tetragonal SmCuSb2 [P4/nmm, no. 129], (100) facet, t_film = 4.3 Å
functional: PBEsol+SOC
surface energy: 0.75 J/m²

monoclinic Sr2SbSnP [P2_1/m, no. 11]
functional: HISS
calculated smallest direct gap: 1.465 eV

monoclinic PbMnBr4 [P2/m, no. 10], nanosheet, 3 layers thick
functional: r2SCAN+rVV10
largest spin moment on one atom: 4.625 μB

tetragonal Ir3PtAl4 [P4/mmm, no. 123], Al_Pt (q = 0), pure-element reservoirs, 32-atom supercell
functional: MACE-MPA-0 (machine-learned potential)
defect formation energy: 1.95 eV

tetragonal RhPt3Cu12 [P4/mmm, no. 123]
functional: r²SCAN
lattice constant a: 3.676 Å
lattice constant c: 14.68 Å

Cu2InGaSe4 [I-4]
functional: GGA-PBEsol
energy of formation: -0.33 eV per atom

tetragonal MgPt2In [P4/mmm, no. 123], Pb_In, 1/8 substitution
functional: SG4
substitution energy: 1.34 eV

monoclinic NaBe4P3 [C2/m, no. 12]
functional: GGA-PBEsol
lattice constant a: 6.261 Å
lattice constant b: 3.616 Å
lattice constant c: 10.22 Å
density: 2.229 g/cm³
mean distance to the nearest neighbour: 2.223 Å
mean distance from Be to its 3 nearest neighbours: 2.180 Å

trigonal La3In2Ga [P-3m1, no. 164]
functional: TM
density of states within about 0.2 eV of the Fermi level: 0.511 states/eV per atom

rhombohedral MgCd2HgTe4 [R3m, no. 160]
functional: r²SCAN
calculated band gap: 0.71 eV

Ti2Nb4N3 [Cm], W substituting for Nb (site 3 of 3), 1 in 12
functional: HSE
remark: doubtful: it includes the strain energy of another functional's geometry
substitution energy: 1.06 eV

monoclinic Ti2CoNiPt4Al4 [Cm, no. 8]
functional: EAM (force field)
transverse speed of sound in a polycrystal: 2.200 km/s
elastic Debye temperature: 299.6 K

orthorhombic In2Al3PSb4 [Imm2, no. 44]
functional: HSE
calculated widest gap near the Fermi level: 0.974 eV
calculated gap between filled and empty levels: 0.974 eV

triclinic MnGa2S2Se2 [P1, no. 1], In_Ga (site 2 of 2), 1/10 substitution
functional: r2SCAN+rVV10
net spin moment of the cell: 25 μB
largest spin moment on one atom: 4.374 μB

tetragonal HfIrAl5 [P4/mmm, no. 123], Ir_Al (q = 0) (11-fold site), pure-element reservoirs, 56-atom supercell
functional: r2SCAN-L
remark: doubtful: it includes the strain energy of another functional's geometry
defect formation energy: -0.36 eV

monoclinic Pd4Ag5 [C2/m, no. 12]
functional: HSE03
density of states within about 0.4 eV of the Fermi level: 0.257 states/eV per atom

tetragonal VRu4Ge3 [I4/mmm, no. 139]
functional: r2SCAN+rVV10
density of states within about 0.4 eV of the Fermi level: 0.365 states/eV per atom
spin polarisation near the Fermi level: 56.07 %
largest spin moment on one atom: 0.940 μB

orthorhombic LiSrBi [Pnma, no. 62], (100) facet, t_film = 4.0 Å
functional: HSEsol
ionization potential: 3.00 eV

cubic RuFeRhGa [F-43m, no. 216]
functional: PBEsol+DMFT
largest lasting moment of a d shell in the paramagnet: 2.813 μB
largest instantaneous moment of a d shell: 2.985 μB

cubic CsKSiH6 [F-43m, no. 216], V_Cs (q = 0), supercell size: 72 atoms
functional: r²SCAN
remark: doubtful
net spin moment of the cell: 0.249 μB
largest spin moment on one atom: 0.008 μB

NbNiAl2 [P4/mmm], Cd substituting for Al, 1 in 16
functional: LDA
remark: doubtful: it includes the strain energy of another functional's geometry
substitution energy: 1.32 eV

hexagonal Cr2RhN [P-6m2, no. 187], Cr_Rh (q = 0), supercell size: 36 atoms
functional: r²SCAN
density of states within about 0.4 eV of the Fermi level: 0.848 states/eV per atom

hexagonal Hf3Zr3CoAlIn [P-6, no. 174]
functional: r²SCAN
reflectance at 589 nm: 52.33 %
refractive index at 589 nm: 3.184
extinction coefficient at 589 nm: 3.035
refractive index at 193 nm: 1.362
extinction coefficient at 193 nm: 1.974

tetragonal CrNbCN [P4/mmm, no. 123], P_N, 1/8 substitution
functional: r2SCAN+rVV10
density of states within about 0.4 eV of the Fermi level: 0.353 states/eV per atom
net spin moment of the cell: 0.000 μB
largest spin moment on one atom: 2.622 μB